| formula | symmetry | system | method | result |
|---|---|---|---|---|
| silver (Ag) | - | (001) facet, d_slab = 18.2 Å | GGA-PBEsol | mean nearest-neighbor separation 2.851 Å; vertical distance between the film's topmost and bottommost nuclei 16.16 Å; minimum nearest-neighbour distance 2.835 Å |
| monoclinic AlGaO3 | C2/m, no. 12 | (001) facet, d_slab = 22.2 Å | GGA-PBEsol | mean nearest-neighbor separation 1.799 Å; vertical distance between the film's topmost and bottommost nuclei 21.22 Å; minimum nearest-neighbour distance 1.739 Å |
| In2PAs | R-3m, no. 166 | (11-20) facet, d_slab = 5.9 Å | r²SCAN | mean nearest-neighbor separation 2.721 Å; vertical distance between the film's topmost and bottommost nuclei 3.902 Å; minimum nearest-neighbour distance 2.688 Å |
| ZnMgSSe | P3m1, no. 156 | (11-20) facet, d_slab = 4.0 Å | GGA-PBE | mean nearest-neighbor separation 2.339 Å; vertical distance between the film's topmost and bottommost nuclei 2.653 Å; minimum nearest-neighbour distance 2.275 Å |
| SnHfS2Se2 | Pm, no. 6 | 2D form, layer count 1 | PBE+D3(BJ) | mean nearest-neighbor separation 2.579 Å; distance between the outermost atomic planes 3.117 Å; cell parameter a 3.663 Å; length of lattice vector b 6.547 Å |
| Pb5SSe4 | I4/mmm, no. 139 | (110) facet, d_slab = 12.1 Å | GGA-PBEsol | mean nearest-neighbor separation 2.857 Å; vertical distance between the film's topmost and bottommost nuclei 9.096 Å; minimum nearest-neighbour distance 2.730 Å |
| zirconium disilicide (ZrSi2) | Cmcm, no. 63 | (001) facet, d_slab = 3.7 Å | GGA-PBEsol | mean nearest-neighbor separation 2.479 Å; vertical distance between the film's topmost and bottommost nuclei 2.067 Å; minimum nearest-neighbour distance 2.341 Å |
| orthorhombic germanium monosulfide | - | 2D form, 3 monolayers | rev-vdW-DF2 | mean nearest-neighbor separation 2.440 Å; distance between the outermost atomic planes 13.12 Å; mean interlayer spacing ⟨d⟩ 5.252 Å |
| ZnMgSe2 | - | (11-20) thin film, slab thickness ca. 8 Å, Miller indices {110} in the underlying cubic lattice, Te substitution at the outermost Se positions | GGA-PBEsol | mean nearest-neighbor separation 2.454 Å; distance between the outermost atomic planes 7.314 Å; nearest-neighbor distance between a substituted site and the rest of the film 2.544 Å |
| Zn5Se4Te | I-4m2, no. 119 | (100) facet, d_slab = 6.2 Å | GGA-PBE | mean nearest-neighbor separation 2.459 Å; vertical distance between the film's topmost and bottommost nuclei 4.722 Å; minimum nearest-neighbour distance 2.427 Å |
| WHfN2 | P-6m2, no. 187 | (11-20) facet, d_slab = 8.8 Å | GGA-PBEsol | mean nearest-neighbor separation 2.110 Å; vertical distance between the film's topmost and bottommost nuclei 7.475 Å; minimum nearest-neighbour distance 1.998 Å |
| InCu3O2 | R-3m | (0001) surface, 6.5 Å film | GGA-PBEsol | mean nearest-neighbor separation 1.923 Å; vertical distance between the film's topmost and bottommost nuclei 4.172 Å; minimum nearest-neighbour distance 1.836 Å |
| L12 NiAu3 | - | (111) facet, d_slab = 6.9 Å | GGA-PBEsol | mean nearest-neighbor separation 2.742 Å; vertical distance between the film's topmost and bottommost nuclei 4.673 Å; minimum nearest-neighbour distance 2.690 Å |
| InYN2 | P4/mmm, no. 123 | (110) facet, d_slab = 9.5 Å | GGA-PBEsol | mean nearest-neighbor separation 2.314 Å; vertical distance between the film's topmost and bottommost nuclei 7.173 Å; minimum nearest-neighbour distance 2.280 Å |
| Al4P3As | R3m, no. 160 | (11-20) facet, d_slab = 7.8 Å | GGA-PBEsol | mean nearest-neighbor separation 2.349 Å; vertical distance between the film's topmost and bottommost nuclei 6.594 Å; minimum nearest-neighbour distance 2.324 Å |
| Sn2TiSSe5 | Cm, no. 8 | 2D form, layer count 1 | PBE+D3(BJ) | mean nearest-neighbor separation 2.598 Å; distance between the outermost atomic planes 3.214 Å; cell parameter a 3.648 Å; length of lattice vector b 19.64 Å |